HSE06 on r2SCAN geometries predicts that a Zn atom (neighbours O at 1.87, 1.95 and 1.97 Å; nearest metal In at 2.98 Å; 2.03 Å from the defect) at an O vacancy (charge +1; the missing O was bonded to 1 In, 1 Ga and 1 Zn; nearest metals In at 1.8 Å, Zn at 2.0 Å, Ga at 2.8 Å, In at 3.6 Å and Zn at 4.0 Å) in low-density non-crystalline InGaZnO₄ (mass density 4.75 g/cm³) (remark: not checked against measurements; a learned potential made the glass; the isotropic part lacks core polarization; this form is never the stable one in HSE06) has a ⁶⁷Zn Fermi contact coupling constant of 36.6 MHz, a principal ⁶⁷Zn HFCC (smallest in magnitude) of 29.6 MHz, a ⁶⁷Zn hyperfine principal value (intermediate in magnitude) of 31.7 MHz and a principal ⁶⁷Zn HFCC (largest in magnitude) of 48.5 MHz.